When a tantalum dopant on a vanadium site (Ta_V) in ZrV2O7 (zirconium vanadate) (Pa-3) (1 in 8) is calculated with vdW-DF3-opt2, the calculated largest gap near E_F is 2.548 eV and the calculated energy of the lowest unoccupied state relative to the highest occupied state is 2.548 eV. As measured, undoped ZrV2O7 (Pa-3) has an optical gap of 2.05 eV (ceramic, 298 K, UV-vis absorption).